With r2SCAN meta-GGA, we obtain for orthorhombic YCr2Fe10 (Immm) a density of 7.21 g/cc.
With r2SCAN meta-GGA, we obtain for tetragonal La2Pt3ZnP4 (P-4m2) a density of 9.65 g/cc.
Calculations on monoclinic SrNb2V2O11 (Cm) with r2SCAN meta-GGA yield a density of 3.86 g/cc.
With r2SCAN+rVV10, we obtain for hexagonal Cs3O (tricesium monoxide) (P6_3/mcm) (remark: elastically unstable) a density of 2.83 g/cc.
With r2SCAN meta-GGA, we obtain for Sc5Au2Si2 (Cmce) a density of 6.28 g/cc.
With r2SCAN+rVV10, we obtain for tetragonal Ba2Au4SnSb3 (P-4m2) a density of 9.80 g/cc.
Calculations on orthorhombic CuInZrTeSe2 (Cmcm) with r2SCAN+rVV10 (remark: elastically unstable) yield a density of 6.17 g/cc.
Calculations on tetragonal GdNiSb2 (P4/nmm) with r2SCAN meta-GGA yield a density of 8.45 g/cc.
Calculations on monoclinic BiScGeO5 (C2/c) with r2SCAN meta-GGA yield a density of 6.36 g/cc.
With r2SCAN+U, we obtain for monoclinic MgV3O(PO4)3 (P2_1) a density of 3.31 g/cc.
Calculations on cubic K3ReH6 (Fm-3m) with r2SCAN meta-GGA yield a density of 3.30 g/cc.
With r2SCAN meta-GGA, we obtain for trigonal RbSc(SO4)2 (P-3m1) a density of 2.80 g/cc.
Calculations on tetragonal CrOF3 (chromium oxide trifluoride) (P4_1) with r2SCAN+U (remark: elastically unstable) yield a density of 3.53 g/cc.
Calculations on Fe6SnSi (P4/mmm) with r2SCAN meta-GGA yield a density of 7.91 g/cc.
Calculations on CoF3 (I4/mcm) with r2SCAN+U yield a density of 3.49 g/cc. Measurements on CoF3 (hexagonal, R-3c) find a density of 3.88 g/cm³.
Calculations on rhombohedral Sr3YbRhO6 (R-3c) with r2SCAN meta-GGA yield a density of 6.82 g/cc.
With r2SCAN meta-GGA, we obtain for orthorhombic NbCrCo (Amm2) a density of 8.45 g/cc.
Calculations on tetragonal Sr2Pd4In3Ga (P-4m2) with r2SCAN meta-GGA yield a density of 7.42 g/cc.
Calculations on tetragonal BaPt2P2 (P4/nmm) with r2SCAN meta-GGA yield a density of 9.47 g/cc.
Calculations on trigonal NaGd(SO4)2·H2O (P3_221) with r2SCAN meta-GGA yield a density of 3.71 g/cc.
With r2SCAN meta-GGA, we obtain for CaLa3Fe (Pm-3m) a density of 4.90 g/cc.
With r2SCAN meta-GGA, we obtain for tetragonal CaAg2SbS4 (I-4m2) a density of 5.01 g/cc.
With r2SCAN meta-GGA, we obtain for orthorhombic SbP2O6 (Cmcm) a density of 3.72 g/cc.
With r2SCAN meta-GGA, we obtain for tetragonal Ca2Pt4InSn3 (P-4m2) a density of 9.94 g/cc.
Calculations on MnPt5Cu4 (Pmma) with r2SCAN meta-GGA (remark: elastically unstable) yield a density of 15.6 g/cc.
With r2SCAN meta-GGA, we obtain for monoclinic MnFeGa12 (Pm) a density of 6.57 g/cc.
Calculations on C10H8Cl2O3 (Cc) with r2SCAN+rVV10 yield a density of 1.69 g/cc.
Calculations on trigonal LaMo(PO4)2 (P-3m1) with r2SCAN+U yield a density of 4.35 g/cc.
Calculations on MnIn2F4 (I4/mmm) with r2SCAN+U yield a density of 4.95 g/cc.
With r2SCAN meta-GGA, we obtain for tetragonal Cr5P3 (I4/mcm) a density of 6.08 g/cc.
Calculations on orthorhombic CaZrF6 (calcium hexafluorozirconate) (Cmme) with r2SCAN meta-GGA yield a density of 3.98 g/cc.
Calculations on orthorhombic TlNiO3 (thallium nickelate) (Pnma) with r2SCAN+U yield a density of 9.62 g/cc.